C$_{15}$H$_{15}$N$_{3}$O$_{2}$ (P$\bar{1}$) by r2SCAN+rVV10 => minimum H–O interatomic distance 1.02 Å, minimum C–H interatomic distance 1.08 Å, minimum C–O interatomic distance 1.22 Å, closest N–N contact distance 1.28 Å, minimum C–N interatomic distance 1.35 Å, closest C–C contact distance 1.37 Å
C$_{5}$H$_{6}$ClN$_{3}$O (Pnma) by r2SCAN+rVV10 => minimum C–H interatomic distance 1.09 Å, minimum C–N interatomic distance 1.31 Å, minimum C–O interatomic distance 1.31 Å, minimum C–Cl interatomic distance 1.73 Å
Rb$_{3}$KS$_{2}$ (P$\bar{4}$m2) by r2SCAN+rVV10 => minimum K–S interatomic distance 3.28 Å, minimum Rb–S interatomic distance 3.28 Å
Rb$_{3}$CuPd$_{2}$F$_{9}$ (C2/m) by r2SCAN+U => minimum Cu–F interatomic distance 1.94 Å, minimum Pd–F interatomic distance 2.13 Å, minimum Rb–F interatomic distance 2.88 Å
Ag$_{6}$PbCl$_{8}$ (R$\bar{3}$) by r²SCAN => minimum Ag–Cl interatomic distance 2.55 Å, minimum Pb–Cl interatomic distance 3.05 Å
Pt$_{2}$GeBi$_{3}$ (Pm) by r2SCAN+rVV10 => minimum Pt–Ge interatomic distance 2.51 Å, minimum Pt–Bi interatomic distance 2.71 Å
AcFePH (P4/nmm) by r²SCAN => minimum Fe–P interatomic distance 2.43 Å, minimum Ac–H interatomic distance 2.57 Å
Rh$_{6}$Sn$_{4}$B (P6$_{3}$/mmc) by r²SCAN => minimum Rh–B interatomic distance 2.08 Å, minimum Rh–Sn interatomic distance 2.69 Å